Simulation summary

Formula  Space group  Method  Remark  Result
tetragonal BaAu₂ZnGa  #119  PET-OMat-S (machine-learned potential)  -  stiffness matrix element C44 20.51 GPa; ν_H 0.374; aggregate compressional wave velocity V_P 2.806 km/s; polycrystalline transverse sound velocity 1.260 km/s; Debye temperature from elastic wave velocities 147.0 K
rhombohedral Cd₃ZnS₂Te₂  #160  Stillinger-Weber (force field)  -  stiffness matrix element C44 26.71 GPa; ν_H 0.280; aggregate compressional wave velocity V_P 4.098 km/s; polycrystalline transverse sound velocity 2.264 km/s; Debye temperature from elastic wave velocities 248.0 K
tetragonal CdPbP₂  #122  LDA  -  stiffness matrix element C44 39.34 GPa; ν_H 0.297; aggregate compressional wave velocity V_P 4.025 km/s; polycrystalline transverse sound velocity 2.164 km/s; Debye temperature from elastic wave velocities 244.4 K
tetragonal Al₂GeS  #122  PET-OMAD-S (machine-learned potential)  -  stiffness matrix element C44 38.25 GPa; ν_H 0.295; aggregate compressional wave velocity V_P 5.847 km/s; polycrystalline transverse sound velocity 3.152 km/s; Debye temperature from elastic wave velocities 374.8 K
rhombohedral RaSrBiAsO₆  #146  PET-MAD-S 1.6 (machine-learned potential)  -  stiffness matrix element C44 40.73 GPa; ν_H 0.385; aggregate compressional wave velocity V_P 4.710 km/s; polycrystalline transverse sound velocity 2.035 km/s; Debye temperature from elastic wave velocities 280.9 K
rhombohedral Ge₄SSe₃  #166  PET-OMat-S (machine-learned potential)  -  stiffness matrix element C44 50.38 GPa; ν_H 0.236; aggregate compressional wave velocity V_P 4.295 km/s; polycrystalline transverse sound velocity 2.523 km/s; Debye temperature from elastic wave velocities 296.9 K
tetragonal In₅P₃Sb₂  #119  PET-OMat-S (machine-learned potential)  -  stiffness matrix element C44 32.26 GPa; ν_H 0.283; Vickers hardness (empirical model) 3.628 GPa; aggregate compressional wave velocity V_P 3.983 km/s; polycrystalline transverse sound velocity 2.192 km/s; Debye temperature from elastic wave velocities 233.5 K
tetragonal La₂RuPd  #123  PET-OMat-S (machine-learned potential)  -  stiffness matrix element C44 11.46 GPa; ν_H 0.392; aggregate compressional wave velocity V_P 3.466 km/s; polycrystalline transverse sound velocity 1.461 km/s; Debye temperature from elastic wave velocities 171.1 K
trigonal SrLaAg₂Ge₂  #164  SevenNet-0 (machine-learned potential)  -  stiffness matrix element C44 18.24 GPa; ν_H 0.317; aggregate compressional wave velocity V_P 3.316 km/s; polycrystalline transverse sound velocity 1.718 km/s; Debye temperature from elastic wave velocities 195.1 K
CaAl2S4  I422  PET-OMAD-S (machine-learned potential)  -  stiffness matrix element C44 24.86 GPa; ν_H 0.253; aggregate compressional wave velocity V_P 5.472 km/s; polycrystalline transverse sound velocity 3.145 km/s; Debye temperature from elastic wave velocities 376.0 K
hexagonal BaPdP  #194  PBEsol  -  stiffness matrix element C44 29.28 GPa; ν_H 0.325; aggregate compressional wave velocity V_P 4.248 km/s; polycrystalline transverse sound velocity 2.162 km/s; Debye temperature from elastic wave velocities 251.9 K
tetragonal FePtNi₂N  #123  MACE-MPA-0 (machine-learned potential)  not the ground state  stiffness matrix element C44 86.45 GPa; maximum zone-centre vibrational frequency of the computational cell 464.7 1/cm; ν_H 0.321; aggregate compressional wave velocity V_P 5.035 km/s; polycrystalline transverse sound velocity 2.583 km/s; Debye temperature from elastic wave velocities 387.0 K
trigonal Sc₃Al₂GaN₆  #156  PET-MAD-S 1.6+D3(BJ) (machine-learned potential)  -  stiffness matrix element C44 67.02 GPa; ν_H 0.330; aggregate compressional wave velocity V_P 8.111 km/s; polycrystalline transverse sound velocity 4.085 km/s; Debye temperature from elastic wave velocities 589.0 K
NbAu  P4/nmm  rev-vdW-DF2  -  stiffness matrix element C44 49.50 GPa
Pb3Sn2Se4Te  R3m  PBEsol  -  stiffness matrix element C44 48.41 GPa; ν_H 0.257; aggregate compressional wave velocity V_P 3.485 km/s; polycrystalline transverse sound velocity 1.994 km/s; Debye temperature from elastic wave velocities 216.0 K
rhombohedral Cd₃Hg₂Zn₂Te₇  #160  PET-OMat-S (machine-learned potential)  -  stiffness matrix element C44 13.53 GPa; ν_H 0.314; aggregate compressional wave velocity V_P 3.036 km/s; polycrystalline transverse sound velocity 1.581 km/s; Debye temperature from elastic wave velocities 161.8 K
tetragonal Mg₃Sc₄Ru  #123  SevenNet-l3i5 (machine-learned potential)  -  stiffness matrix element C44 36.39 GPa; ν_H 0.323; aggregate compressional wave velocity V_P 4.997 km/s; polycrystalline transverse sound velocity 2.557 km/s; Debye temperature from elastic wave velocities 305.6 K
tetragonal Ti₂Ru₄AgAl₃  #99  PET-OMat-S (machine-learned potential)  -  stiffness matrix element C44 79.37 GPa; ν_H 0.300; aggregate compressional wave velocity V_P 5.673 km/s; polycrystalline transverse sound velocity 3.032 km/s; Debye temperature from elastic wave velocities 412.5 K
Cs5AuI4  I4/mmm  PET-OMat-S (machine-learned potential)  -  stiffness matrix element C44 2.32 GPa; ν_H 0.295; aggregate compressional wave velocity V_P 1.871 km/s; polycrystalline transverse sound velocity 1.008 km/s; Debye temperature from elastic wave velocities 85.97 K
AgCd2AlSe4  I-42m  PET-OMAD-S (machine-learned potential)  -  stiffness matrix element C44 23.42 GPa; ν_H 0.358; aggregate compressional wave velocity V_P 3.773 km/s; polycrystalline transverse sound velocity 1.772 km/s; Debye temperature from elastic wave velocities 200.3 K
rhombohedral Ga₂CO  #166  PBEsol  -  stiffness matrix element C44 55.74 GPa; ν_H 0.323; aggregate compressional wave velocity V_P 6.469 km/s; polycrystalline transverse sound velocity 3.308 km/s; Debye temperature from elastic wave velocities 496.2 K
WPt8  I4/mmm  GFN1-xTB (tight binding)  -  stiffness matrix element C44 37.72 GPa; ν_H 0.434; aggregate compressional wave velocity V_P 3.437 km/s; polycrystalline transverse sound velocity 1.175 km/s; Debye temperature from elastic wave velocities 154.2 K
tetragonal AgIn₃As₂Se₂  #115  PBEsol  -  stiffness matrix element C44 24.44 GPa; ν_H 0.343; aggregate compressional wave velocity V_P 3.761 km/s; polycrystalline transverse sound velocity 1.838 km/s; Debye temperature from elastic wave velocities 202.9 K
rhombohedral In₃GaAlSb₅  #160  PET-OMAD-S (machine-learned potential)  -  stiffness matrix element C44 20.91 GPa; ν_H 0.281; Vickers hardness (empirical model) 3.580 GPa; aggregate compressional wave velocity V_P 3.796 km/s; polycrystalline transverse sound velocity 2.094 km/s; Debye temperature from elastic wave velocities 218.3 K